PBE hop and exchange barriers with kinetic Monte Carlo run on Au film grown at 330 K and 0.05 ML/s on the Pd(100) substrate strained by +2% finished: atoms exchanged into the seed = 0.1 %
PBE hop and exchange barriers with kinetic Monte Carlo run on Rh on Rh(100), at 500 K and 0.02 ML/s finished: atoms exchanged into the seed = 0.0 %
PBE hop and exchange barriers with kinetic Monte Carlo run on Pd deposited on Pd(100) at 710 K at a rate of 100 ML/s finished: atoms exchanged into the seed = 0.0 %